{"formula": "Ca2AuGa", "sg": "P4/mmm", "xc": "DFT (LDA)", "remark": "doubtful", "average band velocity magnitude at E_F [10⁵ m/s]": 5.476}
{"formula": "tetragonal GaHfSc2", "sg": "P4/mmm", "xc": "WC", "remark": "doubtful", "average band velocity magnitude at E_F [10⁵ m/s]": 2.737}